According to PET-OMat-S (machine-learned potential), FePt9Cu2 (P4/mmm) has a bulk modulus of 204 GPa.
According to r2SCAN meta-GGA, tetragonal NiPd₂Co₂ (I4mm, tetragonal) has a net moment of 1.03 μB/atom.
According to rVV10, trigonal Mo₂WS₂Se₂Te₂ (P3m1, trigonal) (P3m1 ordered phase, 0% dissimilar pairs) has a volume of 22.5 Å³/atom.
According to HSEsol, tetragonal FeCaC (P4/nmm, tetragonal) has a theoretical band gap of 0.00 eV.